Computed values

DFT-HSE06 gives the (11-20) Al2PAs surface [P3m1] (d_slab = 9.8 Å) an electron affinity (EA) of 3.69 eV.